{"compound": "BaCaMnTe3", "space_group": "Cmcm", "system": "(001) surface, ending in half a plane of Ca over Te, from the bulk band edges", "method": "hybrid DFT (HSE06)", "conduction band minimum below the vacuum level [eV]": 2.65}